{"compound": "CdAl3SnAs5", "space_group": "P1", "method": "r²SCAN+rVV10", "formation energy [eV per atom]": -0.4}
{"compound": "(01-12)-oriented TiWC2 surface", "space_group": "R3m", "method": "DFT-r2SCAN", "surface energy [J/m²]": 3.0}
{"compound": "(0001)-oriented MgNb3S6 surface", "space_group": "P6_3/mcm", "method": "r²SCAN+rVV10", "work function [eV]": 3.6}
{"compound": "Ge2Te2Se", "space_group": "Cmc2_1", "method": "r²SCAN+rVV10", "density [g/cm³]": 6.09, "energy above competing phases [meV/atom]": 79, "cohesive energy [eV/atom]": 3.22, "states at Fermi level [per eV per atom]": 0.45}
{"compound": "CaNi3O7", "space_group": "R-3", "method": "r²SCAN+U+rVV10", "volume [Å³ per atom]": 11}
{"compound": "GaAl2Se2S2", "space_group": "P-3m1", "method": "r²SCAN+rVV10", "density [g/cm³]": 3.72, "energy above competing phases [meV/atom]": 47, "cohesive energy [eV/atom]": 4.13}
{"compound": "(11-20)-oriented Th5Si4 surface", "space_group": "P6/mmm", "method": "DFT-r2SCAN", "surface energy [J/m²]": 1.4}
{"compound": "K2PdSnSe4", "space_group": "I4/mcm", "method": "DFT-HSE06", "calculated least direct gap [eV]": 2.25, "calculated band gap with spin-orbit coupling [eV]": 2.12}
{"compound": "BeGaPSe", "space_group": "Pmn2_1", "method": "DFT-HSE06", "calculated least direct gap [eV]": 2.32, "density [g/cm³]": 4.16}
{"compound": "Ir2Al9", "space_group": "P2_1/c", "method": "DFT-r2SCAN", "density [g/cm³]": 5.87, "energy above competing phases [meV/atom]": -9, "cohesive energy [eV/atom]": 4.78, "states at Fermi level [per eV per atom]": 0.20}
{"compound": "La2NiRuGe2", "space_group": "P-4m2", "method": "DFT-r2SCAN", "remark": "the magnetic order is undecided", "largest atomic moment [μB]": 0.37, "magnetisation [T]": 0.05, "size of the spin polarisation at Fermi level [%]": 37, "lead of parallel spins over the best other order [meV per magnetic atom]": 2}
{"compound": "Sr2TaN3", "space_group": "C2/c", "system": "(010) surface", "method": "DFT-r2SCAN", "ionization energy [eV]": 2.5}